Simulation summary

The reaction O-H* + HfCl4 → O-HfCl3* + HCl at a full inhibitor layer of acetic acid (bound by AcOH + OH* → C2H3O2* + H2O; 0.7 per nm²) on methylated a-SiO$_2$ slab modeling SiOCH, bearing 2.8 Si-CH$_3$ groups and 1.4 OH groups per nm² (1.45 nm² surface unit cell, gas-phase pressure of 10 Pa) was studied in transition-state theory on ωB97M-V//r²SCAN+rVV10 (remark: not checked against measurements; one patch of a glass that a learned potential made; the slab may have a lower form; with estimated vibrations), where its Arrhenius activation energy of the surface reaction starting from the adsorbed state at 250 °C equals 1.32 eV, its log k (base 10, k in s⁻¹) for the surface reaction from the adsorbed state at 250 °C equals 0.4, its log10 of the rate constant of the reverse reaction in s⁻¹ at 250 °C equals 9.0, its Arrhenius activation energy for product desorption into the gas phase at 250 °C equals 0.15 eV, its log10 k$_{des}$ (k$_{des}$ in s⁻¹) for the gaseous product at 250 °C equals 12.5 and its lg of the reactive collision probability at the surface at 250 °C equals -6.6.
Within transition-state theory on ωB97M-V//r²SCAN+rVV10, the reaction O-H* + Hf(NMe2)4 → O-Hf(NMe2)3* + HNMe2 (Hf(NMe2)4 = tetrakis(dimethylamido)hafnium) at a full inhibitor layer of bis(dimethylamino)dimethylsilane (bound by SiMe2(NMe2)2 + H* → SiC4H12N* + C2H7N; 2.0 per nm²), less one molecule per cell, on β-Si3N4(0001) with 6.0 OH and 6.0 NH per nm² (1.50 nm² cell, gas at 10 Pa) (remark: not checked against measurements; an unconfirmed saddle; the slab has a lower form; with estimated vibrations) is found to have an Arrhenius activation energy of the surface reaction starting from the adsorbed state at 250 °C of 0.01 eV, a log k (base 10, k in s⁻¹) for the surface reaction from the adsorbed state at 250 °C of 11.0, a log10 of the rate constant of the reverse reaction in s⁻¹ at 250 °C of 6.4 and a lg of the reactive collision probability at the surface at 250 °C of 0.0.
The reaction O-[C3H9Si]* + HfCpCl3 → O-Hf(C5H5)Cl2* + [C3H9Si]Cl (HfCpCl3 = trichloro(cyclopentadienyl)hafnium) at a full inhibitor layer of (dimethylamino)trimethylsilane (bound by SiMe3(NMe2) + H* → SiC3H9* + C2H7N; 2.5 per nm²) on a-HfO$_2$ with an OH site density of 6.7 sites/nm² (1.19 nm² surface unit cell, gas-phase pressure of 10 Pa) was studied in transition-state theory on rev-vdW-DF2//r²SCAN+rVV10 (remark: not checked against measurements; from a constrained structure, not a true saddle; one patch of a glass that a learned potential made; the products lie above the transition state; with estimated vibrations), where its Arrhenius activation energy of the surface reaction starting from the adsorbed state at 250 °C equals 0.81 eV, its log k (base 10, k in s⁻¹) for the surface reaction from the adsorbed state at 250 °C equals 4.2 and its lg of the reactive collision probability at the surface at 250 °C equals -8.6.
Within transition-state theory on optB88-vdW//r²SCAN+rVV10, the reaction AlMe3 → AlMe2* + Me* (AlMe3 = trimethylaluminium) at a full inhibitor layer of aniline (bound by aniline → C6H6N* + ½ H2; 2.0 per nm²), less one molecule per cell, on bare W(110) (1.48 nm² cell, gas at 10 Pa) (remark: not checked against measurements; with estimated vibrations) is found to have an Arrhenius activation energy of the surface reaction starting from the adsorbed state at 250 °C of 0.21 eV, a log k (base 10, k in s⁻¹) for the surface reaction from the adsorbed state at 250 °C of 11.1, a log10 of the rate constant of the reverse reaction in s⁻¹ at 250 °C of 7.3 and a lg of the reactive collision probability at the surface at 250 °C of 0.0.
Within transition-state theory on r²SCAN+rVV10, the reaction [C6H6N]* + Ru(PhEt)(Et-chd) → [C6H6N]Ru(PhEt)* + Et-chd (Ru(PhEt)(Et-chd) = (1-ethyl-1,4-cyclohexadiene)(ethylbenzene)ruthenium) at a full inhibitor layer of aniline (bound by aniline → C6H6N* + ½ H2; 1.9 per nm²) on clean Ru(0001) (1.57 nm² surface unit cell, gas-phase pressure of 10 Pa) (remark: not checked against measurements; from a constrained structure, not a true saddle; the true top may be higher; with estimated vibrations) is found to have an Arrhenius activation energy of the surface reaction starting from the adsorbed state at 250 °C of 1.47 eV, a log10 of the pre-exponential factor for the reaction from the adsorbed state in s⁻¹ at 250 °C of 15.0, a log k (base 10, k in s⁻¹) for the surface reaction from the adsorbed state at 250 °C of 0.9 and a lg of the reactive collision probability at the surface at 250 °C of -8.2.
Within transition-state theory on r²SCAN+rVV10, the reaction SiMe3(NMe2) → C5H14NSi* + H* (by C-H scission, on the surface's metal atoms; SiMe3(NMe2) = (dimethylamino)trimethylsilane) on bare TiN(100) (1.16 nm² cell, gas at 10 Pa) (remark: this method missed its lab check on sticking probabilities) is found to have an Arrhenius activation energy of the surface reaction starting from the adsorbed state at 250 °C of 1.39 eV, a log10 of the pre-exponential factor for the reaction from the adsorbed state in s⁻¹ at 250 °C of 12.3, a log k (base 10, k in s⁻¹) for the surface reaction from the adsorbed state at 250 °C of -1.1, a log10 of the rate constant of the reverse reaction in s⁻¹ at 250 °C of 0.4 and a lg of the reactive collision probability at the surface at 250 °C of -9.8.
Within transition-state theory on r²SCAN+rVV10, the reaction O-[C4H12NSi]* + WCl5 → O-WCl4* + [C4H12NSi]Cl at a full inhibitor layer of bis(dimethylamino)dimethylsilane (bound by SiMe2(NMe2)2 + H* → SiC4H12N* + C2H7N; 1.8 per nm²) on amorphous Al2O3 with 7.2 OH per nm² (1.11 nm² cell, gas at 10 Pa) (remark: not checked against measurements; from a constrained structure, not a true saddle; one patch of a glass that a learned potential made; the slab has a lower form; the true top may be higher; with estimated vibrations) is found to have an Arrhenius activation energy of the surface reaction starting from the adsorbed state at 400 °C of 0.41 eV, a log10 of the pre-exponential factor for the reaction from the adsorbed state in s⁻¹ at 400 °C of 13.2, a log k (base 10, k in s⁻¹) for the surface reaction from the adsorbed state at 400 °C of 10.1, a log10 of the rate constant of the reverse reaction in s⁻¹ at 400 °C of 7.9 and a lg of the reactive collision probability at the surface at 400 °C of -2.1.